Calculated properties

formula & symmetry & case & theory & result \\
\hline
triclinic Bi3Sb2I5F10 & P-1 & - & r2SCAN+D4 & ΔH_f -1.83 eV atom⁻¹ \\
tetragonal Cu6NiGe & P4/mmm & (111)-oriented surface, NM calculation & r2SCAN meta-GGA & surface formation energy 1.53 J m-2 \\
orthorhombic Bi2SiS4 & Ccce & - & r2SCAN+rVV10 & net magnetic moment μ 0.00 μB per atom \\
Sc2Hf3Sb3 & Cmcm & - & r2SCAN meta-GGA & ΔH_f -0.64 eV atom⁻¹ \\
tetragonal Ga3NiLa & I4mm & - & r2SCAN meta-GGA & net magnetic moment μ 0.00 μB per atom \\
rhombohedral BeLa2GeO6 & R-3 & - & r2SCAN meta-GGA & ΔH_f -2.96 eV atom⁻¹ \\
Bi2TiO5 & Cmc21 & - & HSE06 hybrid DFT & computed band gap 3.88 eV \\
Zr2La2O7 pyrochlore & - & (210)-oriented surface & r2SCAN meta-GGA & H2 adsorption energy ΔE_ads in the molecular state from r2SCAN -0.23 eV \\